First-principles data

| compound | symmetry | case | method | remark | result |
|---|---|---|---|---|---|
| hydroxylated monoclinic ZrO$_2$(001) slab carrying 7.5 bridging OH groups per square nanometer | - | band of the O-H stretch of OH bonded to two Zr (one mode per cell) at the reacting site before the step O-H* + SiMe3(NMe2) → O-SiMe3* + HNMe2, cell area 1.1 nm² | r²SCAN+rVV10 | such values missed their lab check in r2SCAN+rVV10 | wave number (harmonic) 3812 1/cm; anharmonic wavenumber ν̃_anh (Morse approximation) 3626 1/cm; harmonic vibrational frequency upon H-to-D isotopic substitution 2774 1/cm |
| (101)-oriented alpha-cristobalite SiO$_2$ with 4.9 Q3 Si-OH surface sites per nm² | - | band of the Si-O stretch of OH bonded to Si (the higher in wavenumber of 2 such; one mode per cell) at the reacting site before the step O-Hf(C5H5)(NMe2)2* → O-HfH(C5H5)(NMe2)* + MeN=CH2 (earlier: HfCp(NMe2)3 binds at O-H and loses NMe2 as HNMe2), cell area 1.6 nm² | rev-vdW-DF2 | such values missed their lab check in r2SCAN+rVV10 | wave number (harmonic) 946 1/cm |
| bare Mo(110) | - | band of the bend of CH bonded to two C and two Mo (mixed with the bend of CH bonded to two C and Mo; C-C stretch of CH bonded to two C and Mo; the 3rd highest in wavenumber of 5 such; one mode per cell) at the reacting site after the step C5H5* → C5H4* + H* (earlier: Cp is adsorbed alone), 1.1 nm² cell | r²SCAN+rVV10 | such values missed their lab check in r2SCAN+rVV10; the product may have lower forms | wave number (harmonic) 1002 1/cm |
| Ru(0001) (clean) | - | band of the Ru-O stretch of O bonded to C and Ru (2 modes per cell) at the reacting site after the step W(CO)6 → W(CO)5* + CO*, cell area 1.0 nm² | GGA-PBEsol | such values missed their lab check in r2SCAN+rVV10; the product may have lower forms | intensity-weighted average harmonic wavenumber 337 1/cm |
| OH-terminated amorphous HfO$_2$ (6.7 OH nm⁻²) | - | band of the skeletal bend at Hf bonded to six O (mixed with the skeletal bend at Hf bonded to Cl and six O; antisymmetric Hf-O stretch of OH bonded to two Hf; one mode per cell) at the reacting site after the step O-H* + O-HfCl3* → (O)2HfCl2* + HCl (earlier: HfCl4 binds at O-H and loses Cl as HCl), cell area 1.2 nm² | rev-vdW-DF2 | such values missed their lab check in r2SCAN+rVV10; one small patch, and a learned potential made the glass; the product may have lower forms; less sure, as it couples to atoms that were held | wave number (harmonic) 383 1/cm |
| bare amorphous InGaZnO4 | - | loss peak (mostly the antisymmetric deformation of CH3 bonded to Al) in the infrared difference spectrum (after less before, reacting groups only, field normal to the surface, 20 cm-1 line width) of the step AlMe2* → AlMe* + Me* (earlier: AlMe3 monomer dissociates at its bond to Me), 1.2 nm² cell | r²SCAN+rVV10 | such values missed their lab check in r2SCAN+rVV10; one small patch, and a learned potential made the glass; the product may have lower forms | wave number (harmonic) 1442 1/cm |
| clean (101) surface of anatase TiO$_2$ | - | gain peak (mostly the Mo-O stretch of O bonded to Mo) in the infrared difference spectrum (after less before, reacting groups only, field normal to the surface, 20 cm-1 line width) of the step MoO2Cl2 → MoO2Cl* + Cl*, cell area 1.2 nm² | r²SCAN+rVV10 | such values missed their lab check in r2SCAN+rVV10; the product may have lower forms | wave number (harmonic) 1039 1/cm |
| Si(100)-(2×1), with one H on each dimer atom | - | band of the bend of CH bonded to two C (the lower in wavenumber of 2 such; 2 modes per cell) at the reacting site after the step Si-H* + Ir(acac)3 → Si-Ir(acac)2* + Hacac, 1.2 nm² cell | GGA-PBEsol | the product may have lower forms | intensity-weighted average harmonic wavenumber 764 1/cm |
| cubic yttrium oxide | - | N$_\text{O}$–Al$_\text{Y}$ pair, charge +4, C1 symmetry, local vibrational mode: the highest of 6 | PBEsol at r²SCAN's lattice | its lab check passed, but had no case like this | wave number within the harmonic approximation 1169 1/cm |
| Al(111) (clean) | - | band of the umbrella of CH3 bonded to N (2 modes per cell) at the reacting site after the step SiMe3* → SiMe2* + Me* (earlier: SiMe3(NMe2) dissociates at its bond to NMe2), cell area 1.1 nm² | r²SCAN+rVV10 | such values missed their lab check in r2SCAN+rVV10; the product may have lower forms | intensity-weighted average harmonic wavenumber 1428 1/cm; harmonic vibrational frequency upon H-to-D isotopic substitution 1072 1/cm |
| wurtzite gallium nitride | P6$_3$mc | Be$_\text{i}$–Al$_\text{Ga}$ pair, charge +2, Cs symmetry, local vibrational mode: the 2nd highest of 10 found about its light atoms | r²SCAN | further local modes may be missing | wave number within the harmonic approximation 826 1/cm |
| β-gallium oxide | - | Si$_\text{Ga}$–Li$_\text{Ga}$ pair, charge 0, at a 4-fold site of Ga, C1 symmetry, local vibrational mode: the 3rd highest of 3, mainly a stretch of O-Si | r²SCAN | its lab check passed, but had no case like this; may lie within the host's longitudinal optical band | wave number within the harmonic approximation 843 1/cm; harmonic vibrational frequency with silicon-30 substituted for the defect's silicon-28 atom 837 1/cm |
| bare AlN(10$\bar{1}$0) surface | - | band of the umbrella of CH3 bonded to N (mixed with the antisymmetric deformation of CH3 bonded to N; 7 modes per cell) at the reacting site after the step Hf(NMe2)4 → Hf(NMe2)3* + NMe2*, cell area 0.9 nm² | r²SCAN+rVV10 | the product may have lower forms | intensity-weighted average harmonic wavenumber 1429 1/cm; harmonic vibrational frequency upon H-to-D isotopic substitution 1054 1/cm |
| clean α-Al$_2$O$_3$(0001) surface | - | band of the umbrella of CH3 bonded to Si (3 modes per cell) at the reacting site after the step SiMe3Cl → SiMe3* + Cl*, cell area 1.4 nm² | r²SCAN+rVV10 | such values missed their lab check in r2SCAN+rVV10; other bonds also changed, which the equation doesn't show; the product may have lower forms | intensity-weighted average harmonic wavenumber 1262 1/cm; harmonic vibrational frequency upon H-to-D isotopic substitution 1000 1/cm |
| Ir(111) (clean) | - | band of the rock of CH3 bonded to N (the 2nd highest in wavenumber of 3 such; one mode per cell) at the reacting site before the step SiMe3* → SiMe2* + Me* (earlier: SiMe3(NMe2) dissociates at its bond to NMe2), cell area 1.0 nm² | rev-vdW-DF2 | such values missed their lab check in r2SCAN+rVV10 | wave number (harmonic) 1092 1/cm |
| hydroxylated hexagonal La2O3(0001), with 10.0 OH per nm² | - | band of the Hf-O stretch of O bonded to Hf and three La (mixed with the La-O stretch of O bonded to Hf and three La; one mode per cell) at the reacting site before the step O-H* + O-HfCl3* → (O)2HfCl2* + HCl (earlier: HfCl4 binds at O-H and loses Cl as HCl), 1.2 nm² cell | GGA-PBEsol | such values missed their lab check in r2SCAN+rVV10; one of several forms of this termination | wave number (harmonic) 637 1/cm |
| Ge(100)-(2×1), with one OH and one H on each dimer, and every OH on the same side of the row | - | band of the C-C stretch of CH3 bonded to C (mixed with the N-C stretch of CH3 bonded to N; N-C stretch of CH2 bonded to C and N; the 2nd highest in wavenumber of 3 such; one mode per cell) at the reacting site after the step O-H* + Hf(NEtMe)4 → O-Hf(NEtMe)3* + HNEtMe, 1.3 nm² cell | r²SCAN+rVV10 | the product may have lower forms | wave number (harmonic) 1002 1/cm |
| TiN(111) terminated by a full O layer in the next N positions, with H bound to one O in three | - | band of the bend of OH bonded to three Ti (2 modes per cell) at the reacting site before the step O-H* + SiMe3(NMe2) → O-SiMe3* + HNMe2, cell area 0.9 nm² | rev-vdW-DF2 | such values missed their lab check in r2SCAN+rVV10; an idealized termination | intensity-weighted average harmonic wavenumber 612 1/cm |
| β-Si$_3$N$_4$(0001) with 6.0 NH$_2$/nm² and 6.0 NH/nm² | - | band of the antisymmetric N-C stretch of CH3 bonded to N (one mode per cell) at the reacting site after the step N-H* + SiMe3(NMe2) → N-SiMe2(NMe2)* + CH4, cell area 1.5 nm² | r²SCAN+rVV10 | such values missed their lab check in r2SCAN+rVV10; the product may have lower forms | wave number (harmonic) 1185 1/cm; harmonic vibrational frequency upon H-to-D isotopic substitution 1176 1/cm |
| 2H-MoS2 | P63/mmc | Cl on S's site next to N on S's site, 2H polytype, at the measured lattice, charge 0, C3v symmetry, local vibrational mode: the 2nd highest of 3 | GGA-PBEsol | - | wave number within the harmonic approximation 561 1/cm |
| Rh(111) (clean) | - | band of the antisymmetric C-H stretch of CH3 bonded to Al and Rh (2 modes per cell) at the reacting site before the step Cl* + AlMe2* → AlMe2Cl (earlier: AlMe2Cl monomer dissociates at its bond to Cl), cell area 1.0 nm² | rev-vdW-DF2 | such values missed their lab check in r2SCAN+rVV10 | intensity-weighted average harmonic wavenumber 2934 1/cm |
| alpha-quartz germanium dioxide | P3$_1$21 | H$_\text{i}$–V$_\text{Ge}$ pair, charge 0, C1 symmetry, local vibrational mode: the 4th highest of 4, mostly of atoms other than the defect's H and O, in a phonon gap | r²SCAN | its lab check passed, but had no case like this | wave number within the harmonic approximation 378 1/cm; ω$_{harm}$ (¹⁶O→¹⁸O at defect O) 377 1/cm |
| wurtzite zinc oxide | P6$_3$mc | Li$_\text{i}$–Ag$_\text{Zn}$ pair, charge +1, Cs symmetry, local vibrational mode: the 2nd highest of 5 | HSE06 at r²SCAN's lattice | its lab check passed, but had no case like this; may lie within the host's longitudinal optical band | wave number within the harmonic approximation 607 1/cm |
| Cu(111) (clean) | - | band of the bend of CH bonded to two C and Ru (mixed with the C-C stretch of CH bonded to two C and Ru; the highest in wavenumber of 6 such; 2 modes per cell) at the reacting site after the step RuCp2 → Ru(C5H5)* + C5H5*, cell area 0.9 nm² | rev-vdW-DF2 | such values missed their lab check in r2SCAN+rVV10; the product may have lower forms | intensity-weighted average harmonic wavenumber 1388 1/cm |
| alpha-SnO | P4/nmm | K on Sn's site next to interstitial H, charge 0, C1 but nearly Cs symmetry, local vibrational mode: the highest of 3, mainly a stretch of O-H | RPBE at r²SCAN's lattice | the structure may be metastable in r2SCAN | wave number within the harmonic approximation 3331 1/cm |
| 2H-tungsten diselenide | P6$_3$/mmc | H$_\text{i}$–Ta$_\text{W}$ pair, 2H polytype, at the measured lattice, charge 0, C2v symmetry, local vibrational mode: the 2nd highest of 3 | r²SCAN | - | wave number within the harmonic approximation 1366 1/cm; harmonic frequency with the defect's H replaced by D 968 1/cm |